We ran DFT (LDA) on a slab cut parallel to the (110) plane of AuPt (about 8 Å thick) and found that its DOS within ~0.2 eV of EF is 0.877 states/eV per atom.

In the lab, GaS (P63/mmc) shows an ionisation energy of 6.5 eV. When an isolated sheet of 2H-GaS (2 layers) is calculated with optB86b-vdW, the ionization potential (IP) is 6.1 eV.

When AuCd in R-3m is calculated with DFT-PBEsol, the DOS within ~0.4 eV of EF is 0.306 states/eV per atom.

We ran DFT-PBEsol on the v_Mn[0] defect in MnCo4Ni3 in P-4m2 (32-atom cell) and found that its mean outward relaxation of the nearest neighbours around the defect is -0.048 angstrom and its largest atomic shift in the host crystal is 0.088 angstrom.

When SnSi3Ge2C2 in Cm is calculated with DFT (LDA) (remark: doubtful: it includes the strain energy of another functional's geometry), the mixing enthalpy with respect to Cm SnSi3Ge4 and Cm SnSi3C4 is 39.08 meV atom⁻¹.

When the Ru_Al defect in B2 CoAl in Pm-3m (1 in 16) is calculated with DFT (LDA) (remark: doubtful: it includes the strain energy of another functional's geometry), the substitution energy is 2.9 eV.

When the (11-20) surface of Be3HgS2Se2 in R3m (9.1 Å film) is calculated with DFT-PBEsol, the EA is 3.9 eV.

We ran PBE+D3 on the orthorhombic ZnGeN2(100) surface in Pna2_1 (5.5 Å film) and found that its ionization potential (IP) is 5.4 eV.